Ga$_{2}$NTi$_{5}$ [I4/mmm, tetragonal], (103)-oriented surface | r²SCAN | specific surface energy 2.11 J m-2
MnFe6CoRhPt [P4mm], (103) surface | r²SCAN | specific surface energy 2.37 J m-2
Mg$_{2}$P$_{2}$Pd$_{5}$ [P4/mmm, tetragonal], (001)-oriented surface | PBEsol | specific surface energy 1.24 J m-2
LiNaO$_{4}$SiSr [I$\bar{4}$, tetragonal], (112)-oriented surface | r²SCAN | specific surface energy 0.97 J m-2
Ca3MgHf3ZrO12 [P41], (110) surface | r²SCAN | specific surface energy 1.42 J m-2
NiSb$_{2}$Y$_{3}$Zr$_{3}$ [P$\bar{6}$2m, hexagonal], (21$\bar{3}$0)-oriented surface, non-spin-polarized | PBEsol | specific surface energy 1.29 J m-2
SiW$_{3}$Zr$_{2}$ [P4$_{3}$32, cubic], (110)-oriented surface | r²SCAN | specific surface energy 2.44 J m-2
GaIn$_{3}$N$_{4}$ [Pmn2$_{1}$, orthorhombic], (010)-oriented surface | r²SCAN | specific surface energy 1.50 J m-2
Zr3P [Pnma], (301) surface | PBEsol | specific surface energy 1.98 J m-2
Zr3Te [I-4], (001) surface | r²SCAN | specific surface energy 1.28 J m-2
Ga$_{2}$Ir$_{3}$Lu [P6/mmm, hexagonal], (10$\bar{1}$1)-oriented surface | PBEsol | specific surface energy 1.79 J m-2
BOsZr [I4$_{1}$md, tetragonal], (112)-oriented surface | r²SCAN (remark: perhaps lowered by a distortion) | specific surface energy 1.62 J m-2
Hf$_{3}$P [I$\bar{4}$, tetragonal], (130)-oriented surface | r²SCAN | specific surface energy 2.08 J m-2
Hf$_{2}$N$_{3}$Ta$_{4}$ [P4$_{2}$/mnm, tetragonal], (102)-oriented surface | r²SCAN | specific surface energy 2.48 J m-2
IrYZn [P$\bar{6}$2m, hexagonal], (10$\bar{1}$1)-oriented surface | r²SCAN | specific surface energy 1.41 J m-2
AlHf$_{6}$PtSb [P$\bar{6}$, hexagonal], (11$\bar{2}$1)-oriented surface | r²SCAN | specific surface energy 1.84 J m-2